Pb2BaTe3 [P-3m1], +1% (0001) biaxial strain / rMS-RPBEl / hole mass (harmonic mean over directions): 0.377 m_e / energy relative to the unstrained cell: 1.032 meV/atom / mean in-plane stress, positive in tension: 0.468 GPa
HSbS2 [C2/m] / SCAN+rVV10 / volume: 21.1 Å³/atom
Ag2Mo5 [C2/m] / r²SCAN / volume: 16.1 Å³/atom
AgCs2Fr3SbP [R3m] / PBEsol / hole mass (harmonic mean over directions): 0.709 m_e
InAl4BAs6 [Cm] / PBEsol / onset of strong absorption (10 per μm): 2.122 eV / reflectance at 589 nm: 36.37 % / refractive index at 589 nm: 3.983 / extinction coefficient at 589 nm: 0.457 / refractive index at 193 nm: 1.101 / extinction coefficient at 193 nm: 2.564
Zr6Hf2ON [Fm-3m] / PBEsol / density of states within about 0.2 eV of the Fermi level: 0.765 states/eV per atom
silver aluminium sulfide (AgAlS2) [Aem2] / TASK / calculated band gap: 2.09 eV; vs measured: AgAlS2 (chalcopyrite, I-42d): band gap 3.13 eV
hexagonal diamond Si [P63/mmc], +0.75% shear strain between [0001] and [1-100] / LDA / energy relative to the unstrained cell: 0.168 meV/atom / shear stress: 0.367 GPa
CaLa2MnO6 [R-3] / PBEsol+DMFT / largest lasting moment of a d shell in the paramagnet: 2.951 μB / largest instantaneous moment of a d shell: 3.151 μB
Ga5RuU [P4/mmm], [110]–[001] shear strain: +2.4% / r²SCAN (remark: not the ground state; doubtful) / shear stress: 1.822 GPa
Bi2IrBa [Cmcm] / PBEsol / density of states within about 0.2 eV of the Fermi level: 0.493 states/eV per atom
Ga2ZnIr2Co2Cr [P4mm] / PBEsol+DMFT / calculated band gap: 0.00 eV